{"compound": "CaNaB4C4", "space_group": "I422, #97", "method": "DFT (r2SCAN)", "bulk modulus K [GPa]": 120}
{"compound": "TiZr", "space_group": "Pmma, #51", "method": "DFT-PBEsol", "volumetric mass density [g/cm³]": 5.90, "energy relative to competing phases [meV per atom]": 41, "total DOS at the Fermi energy [per eV per atom]": 1.04}